Computed values

## rhombohedral CSi$_{9}$ (R3m, no. 160)
PET-MAD-S 1.6 (machine-learned potential) results
isotropic shear modulus μ (Hill approximation): 60.62 GPa
modulus of elasticity (Hill average): 151.1 GPa
c$_{11}$: 172.7 GPa
c$_{12}$: 58.70 GPa
c$_{13}$: 51.39 GPa
c$_{33}$: 228.0 GPa

## cubic NiZrF$_{6}$ (Fm$\bar{3}$m, no. 225), +1.5% biaxial strain in the (001) plane, other dimensions held
PBE0-1/3 results
lowest zone-center optical phonon frequency (negative if imaginary): 56.66 cm^-1

## Cs2Mg2PAs (P4mm)
PET-OMAD-S (machine-learned potential) results
volume per atom: 29.0 Å³/atom

## L12 Ni$_{3}$Ge, -1.5% biaxial strain in the (111) plane
DFT (LDA) results
calculated VBM–CBM gap: 0.00 eV

## cubic Sr$_{2}$IrNiO$_{6}$
DFT-r2SCAN results
formation enthalpy: -1.93 eV per atom

## tetragonal RhAu$_{2}$Zn$_{4}$ (I4/mmm, no. 139)
PET-OMat-S (machine-learned potential) results
formation enthalpy: -0.31 eV per atom

## orthorhombic Sr$_{2}$Au$_{4}$ZnGaIn$_{2}$ (C222, no. 21)
DFT-PBEsol results
remark: without LO-TO splitting
highest optical phonon frequency at Γ: 171 cm^-1

## MoSi2-type AlAu$_{2}$ (I4/mmm, no. 139)
MS-PBEl results
volume per atom: 16.2 Å³/atom